{"formula": "(101) surface of α-cristobalite SiO2 with 4.9 Q³ silanols/nm²", "case": "band of the Si-O stretch of OH bonded to Si (mixed with the bend of OH bonded to Si; motion of the slab's own bonds; 6 modes per cell) at the reacting site before the step O-H* + HfCp(NMe2)3 → O-Hf(C5H5)(NMe2)2* + HNMe2, slab model with a cell area of 1.6 nm²", "xc": "GGA-PBEsol", "remark": "not checked against measurements", "IR intensity per cell from the dynamic dipole normal to the surface [km/mol]": 400}